At the PBEsol level, chlorine atoms randomly occupying nitrogen lattice sites in N1 Zr1 in No. 225 (c = 2.9/100 per lattice site, or 6% relative to N sites only) shows a shortest Cl–Cl distance of 2.95 Å, a smallest separation between any chlorine atom and its nearest nitrogen neighbour of 3.08 Å, a smallest separation between any chlorine atom and its nearest zirconium neighbour of 2.41 Å, a shortest N–N distance of 3.07 Å, a smallest separation between any nitrogen atom and its nearest zirconium neighbour of 2.08 Å and a shortest Zr–Zr distance of 2.89 Å.